Computed values

coincidence interface of Rh(111) with Ti(0001), matched at 16:13 surface cells, rotated by 13.9°, Ti strained by 1.6% and 1.6% | GGA-PBEsol (remark: the same calculation in r2SCAN missed its lab check; an idealized interface; its electronic or magnetic state is unsure) | W_ad: 5.70 J/m^2
bare (110) face of RuAl, surface Al atom (bonded to 6 Ru and 3 Al, and to Cl of the adsorbate; level with the adsorbate-free surface's top heavy atom) beside reacted SiHCl3 (split into Cl2Si (on Ru), H (on Ru) and Cl (on Al and Ru)), coverage 1.00 per nm² | PBEsol ΔSCF on r2SCAN+rVV10 geometries (remark: its lab check passed, but had no case like this; its calibration, in a metal, may not carry over; other products may be lower) | binding energy E_b of the aluminum 2p3/2 level with respect to the Fermi energy after calibration to one experimental line: 72.31 eV
PtAl (space group P213), free-standing 0.69 nm thick (110) film, 12 atomic layers, both faces Al-terminated and cut 0.65 Å above the next Al/Pt layer, 300 K, current along [001] | RPBE on rescaled r2SCAN geometries (remark: not checked against measurements) | ballistic-limit G/W (chemical potential shift Δμ = -0.2 eV): 4.88 G₀/nm | ballistic-limit G/W (chemical potential shift Δμ = -0.1 eV): 4.51 G₀/nm | ballistic-limit G/W (chemical potential shift Δμ = +0.1 eV): 4.82 G₀/nm | ballistic-limit G/W (chemical potential shift Δμ = +0.2 eV): 4.18 G₀/nm
the reaction cyclo[C(CH2CH3)CH2CH2CH2CH2CH]* → cyclo[C(CH2CH3)CH2CH2CH2CHCH]* + H* on Mo(110) | RPBE//rev-vdW-DF2 (remark: the reactant is unbound in this method, so this means little) | activation energy (E_a) relative to the adsorbed reactant state: 0.29 eV
amorphous SiO2 functionalized with Si-CH3 at 4.1 groups per nm², etch step (*O)3Si(CH3) + HCl(g) → (*O)2SiCl(CH3) + *OH (HCl breaking the Si-O back bond), at the Si that starts bonded to O at 1.62, O at 1.64, O at 1.67 and C at 1.85 Å, whose 1.62 Å bond breaks, 1.45 nm² cell | HSE06-D3(BJ)//r2SCAN+rVV10 (remark: r2SCAN+rVV10 missed its lab check on barriers; a higher saddle may lie on the way; may include the release of crowding strain; one patch of a glass that a learned potential made; one site of one small amorphous model; the saddle covers only part of the step) | activation energy from the adsorbed state: 1.24 eV | barrier height relative to the separated reactants: 0.91 eV | E_a,rev: 0.31 eV
hydroxylated rutile SnO2(110), with 4.7 terminal OH and 4.7 bridging OH per nm², after replacing 2.3 OH per nm² by F, 1.29 nm² cell | RPBE//r2SCAN+rVV10 (remark: sensitive to the slab's thickness) | change in the vacuum level from the unmodified surface, with potentials aligned deep in the slab: 0.52 eV
2H-WSe2, point defect Er_W | r2SCAN+rVV10 with HSE06 band edges (remark: the carriers may be the host's own; this method missed its lab check; 4f levels left out) | (0/-) acceptor level above the valence band: 0.43 eV | (0/-) acceptor level below the conduction band: 1.07 eV | (-/2-) double acceptor level above the valence band: 0.83 eV | (-/2-) double acceptor level below the conduction band: 0.67 eV
single Cs atom on suspended graphene with a one-ring pore (six C atoms removed) and N substituted at its 6 rim sites | HSE06+rVV10 on r2SCAN+rVV10 geometries (remark: not checked against measurements; leaving the opening costs more) | ΔE‡ for passage through the sheet, relative to the landing site: 0.45 eV